Simulation summary

## ionization of [RhCl(H2O)5]²⁺ in water to H⁺ and the conjugate base [RhCl(OH)(H2O)4]⁺
r2SCAN-D4/SMD//B3LYP-D4 with 12 explicit outer waters results
remark: the same calculation in ωB97M-V/SMD missed its lab check; the method's mean absolute error on like measurements is 2.6 log units
acid ionization constant (pK_a) at 25 °C: -0.8

## reaction [Mg(HSO4)(H2O)5]⁺(aq) ⇌ [Mg(SO4)(H2O)5](aq) + H⁺(aq), ligand, in any protonation state: sulfate
r2SCAN-D4/SMD//B3LYP-D4 with no outer waters and a literature proton hydration energy results
remark: the same calculation in ωB97M-V/SMD missed its lab check; the method's mean absolute error on like measurements is 4.0 log units
acid ionization constant (pK_a) at 25 °C: -1.3

## ionization of [Cr(C2H3O2)(H2O)5]²⁺ in water to H⁺ and the conjugate base [Cr(C2H3O2)(OH)(H2O)4]⁺, ligand, in any protonation state: acetate
r2SCAN-D4/SMD//B3LYP-D4 with 12 explicit outer waters results
remark: the same calculation in ωB97M-V/SMD missed its lab check; the method's mean absolute error on like measurements is 2.6 log units
acid ionization constant (pK_a) at 25 °C: 1.9

## reaction [Zr(C2H5NO2)(OH)2(H2O)4]²⁺ ⇌ [Zr(C2H4NO2)(OH)2(H2O)3]⁺ + H2O + H⁺ in aqueous solution, ligand, in any protonation state: glycinate
PBE0-D3(BJ)/SMD//B3LYP-D4 with 12 explicit outer waters results
remark: the same calculation in ωB97M-V/SMD missed its lab check; the method's mean absolute error on like measurements is 2.2 log units
acid ionization constant (pK_a) at 25 °C: -4.8

## the aqueous equilibrium [Ce(HO2)(H2O)7]³⁺ ⇌ [Ce(O2)(H2O)7]²⁺ + H⁺, ligand, in any protonation state: peroxide
ωB97M-V/SMD//B3LYP-D4 with no outer waters and a literature proton hydration energy results
remark: this method missed its lab check; the method's mean absolute error on like measurements is 4.1 log units
acid ionization constant (pK_a) at 25 °C: -6.8
standard Gibbs free energy change for the reaction at 25 °C: -38.9 kJ/mol

## reaction [Sn(C6H5O2)(H2O)2]⁺(aq) ⇌ [Sn(C6H4O2)(H2O)2](aq) + H⁺(aq), ligand, in any protonation state: catecholate
PBE0-D3(BJ)/SMD//B3LYP-D4 with 12 explicit outer waters results
remark: the same calculation in ωB97M-V/SMD missed its lab check; the method's mean absolute error on like measurements is 2.2 log units
acid ionization constant (pK_a) at 25 °C: 1.0

## the aqueous equilibrium [Zn(C3H4N2)2(H2O)4]²⁺ ⇌ [Zn(C3H4N2)2(OH)(H2O)2]⁺ + H2O + H⁺, ligand, in any protonation state: pyrazole
LC-ωPBE-D3(BJ)/SMD//B3LYP-D4 with no outer waters and a literature proton hydration energy results
remark: the same calculation in ωB97M-V/SMD missed its lab check; the method's mean absolute error on like measurements is 4.1 log units
acid ionization constant (pK_a) at 25 °C: 8.0

## reaction [Ta(C2O4)(OH)4]⁻(aq) ⇌ [TaO(C2O4)(OH)3]²⁻(aq) + H⁺(aq), ligand, in any protonation state: oxalate
ωB97M-V/SMD//B3LYP-D4 with 12 explicit outer waters plus a DLPNO-CCSD(T) correction found without them results
remark: the same calculation in ωB97M-V/SMD missed its lab check; the method's mean absolute error on like measurements is 1.9 log units
acid ionization constant (pK_a) at 25 °C: 5.9

## reaction [Hg(SO4)(H2O)5] ⇌ [Hg(SO4)(OH)(H2O)2]⁻ + 2 H2O + H⁺ in aqueous solution, ligand, in any protonation state: sulfate
ωB97M-V/C-PCM//B3LYP-D4 with no outer waters and a literature proton hydration energy results
remark: the same calculation in ωB97M-V/SMD missed its lab check
acid ionization constant (pK_a) at 25 °C: -1.8

## aqueous-phase deprotonation step [Ge(C6H4O2)2(H2O)2] → [Ge(C6H4O2)2(OH)(H2O)]⁻ + H⁺, ligand, in any protonation state: catecholate
ωB97M-V/C-PCM//B3LYP-D4 with no outer waters and a literature proton hydration energy results
remark: the same calculation in ωB97M-V/SMD missed its lab check
acid ionization constant (pK_a) at 25 °C: -4.0

## conversion of aqueous [Y(C2HO4)(H2O)6]²⁺ and H2O into [Y(C2O4)(H2O)7]⁺ and H⁺, ligand, in any protonation state: oxalate
r2SCAN-D4/SMD//B3LYP-D4 with 12 explicit outer waters results
remark: the same calculation in ωB97M-V/SMD missed its lab check; the method's mean absolute error on like measurements is 2.6 log units
acid ionization constant (pK_a) at 25 °C: -3.5

## reaction [Pd(C2H3O2)(H2O)3]⁺(aq) ⇌ [Pd(C2H3O2)(OH)(H2O)2](aq) + H⁺(aq), ligand, in any protonation state: acetate
PBE0-D3(BJ)/SMD//B3LYP-D4 with 12 explicit outer waters results
remark: the same calculation in ωB97M-V/SMD missed its lab check; the method's mean absolute error on like measurements is 2.2 log units
acid ionization constant (pK_a) at 25 °C: 4.3

## reaction [Cr(SO4)(H2O)5]⁺(aq) ⇌ [Cr(SO4)(OH)(H2O)4](aq) + H⁺(aq), ligand, in any protonation state: sulfate
PBE0-D3(BJ)/SMD//B3LYP-D4 with no outer waters and a literature proton hydration energy results
remark: the same calculation in ωB97M-V/SMD missed its lab check; the method's mean absolute error on like measurements is 4.1 log units
acid ionization constant (pK_a) at 25 °C: 1.4

## reaction [Sn(C5H7O2)(H2O)2]⁺(aq) ⇌ [Sn(C5H7O2)(OH)(H2O)](aq) + H⁺(aq), ligand, in any protonation state: acetylacetonate
LC-ωPBE-D3(BJ)/SMD//B3LYP-D4 with no outer waters and a literature proton hydration energy results
remark: the same calculation in ωB97M-V/SMD missed its lab check; the method's mean absolute error on like measurements is 4.1 log units
acid ionization constant (pK_a) at 25 °C: 6.2

## reaction [Mg(C2HO4)(H2O)4]⁺(aq) ⇌ [Mg(C2O4)(H2O)4](aq) + H⁺(aq), ligand, in any protonation state: oxalate
ωB97M-V/SMD//B3LYP-D4 with no outer waters and a literature proton hydration energy results
remark: this method missed its lab check; the method's mean absolute error on like measurements is 4.1 log units
acid ionization constant (pK_a) at 25 °C: -1.1
standard Gibbs free energy change for the reaction at 25 °C: -6.4 kJ/mol